Simulation summary

- orthorhombic SnPtSe4 [#74]: DFT-r2SCAN mh* (harmonic average over directions) 0.543 m₀
- monoclinic PbTa2O6 [#12]: HSEsol (remark: doubtful) mh* (harmonic average over directions) 0.689 m₀
- tetragonal KLiO [#129]: mBJ (remark: doubtful) mh* (harmonic average over directions) 3.008 m₀
- orthorhombic Mg2CdZn2O5 [#44]: DFT-r2SCAN (remark: doubtful) mh* (harmonic average over directions) 1.024 m₀
- orthorhombic K2PdF3Br [#38]: AM05 (remark: doubtful) mh* (harmonic average over directions) 1.880 m₀
- Ba2YAuO6 [Fm-3m]: DFT-HSE06 (remark: doubtful) mh* (harmonic average over directions) 1.379 m₀
- monoclinic Nb2S5 [#15]: r2SCAN+D3(BJ) mh* (harmonic average over directions) 0.402 m₀
- Cs2SbOF5 [I4mm]: DFT-r2SCAN (remark: doubtful) mh* (harmonic average over directions) 3.439 m₀
- CsBiTe2 [R-3m]: TASK (remark: doubtful) mh* (harmonic average over directions) 0.725 m₀
- monoclinic BiIn3Se6 [#6]: r2SCAN+D3(BJ)+SOC (remark: doubtful) mh* (harmonic average over directions) 0.564 m₀
- monoclinic ZrTiHfS6 [#8]: r2SCAN+rVV10 mh* (harmonic average over directions) 0.710 m₀
- hexagonal KAlSi [#187]: DFT-PBEsol (remark: doubtful: the gap is so narrow that the bands may be inverted) mh* (harmonic average over directions) 0.452 m₀
- Al4As3Sb [Pmm2]: MS1 (remark: doubtful) mh* (harmonic average over directions) 0.382 m₀
- Hf2N2Te [Immm]: DFT-PBEsol (remark: doubtful: two programs disagree under PBEsol) mh* (harmonic average over directions) 0.652 m₀
- cubic NaAu3TiS4 [#215]: DFT-PBEsol (remark: doubtful: the gap is so narrow that the bands may be inverted) mh* (harmonic average over directions) 0.450 m₀
- orthorhombic Ga4P2AsSb [#25]: DFT (LDA) mh* (harmonic average over directions) 0.108 m₀